Calculated properties

A surface Ir atom (bonded to 9 Ir, and to N of the adsorbate; 1.1 Å below the adsorbate-free surface's top heavy atom) beside reacted SiMe3(NMe2) (split into C4H12NSi (on Ir and O) and CH3 (on O)) on Ir(111) slab with a p(2×2) array of O adatoms in threefold fcc positions (¼ monolayer) (0.98 nm⁻² coverage) was studied in r2SCAN+rVV10 (remark: other products may be lower), where its minimum Ir–Ir bond length equals 2.70 Å, its d$_{max}$(Ir–Ir) equals 2.82 Å and its surface–adsorbate Ir–N bond length equals 2.34 Å.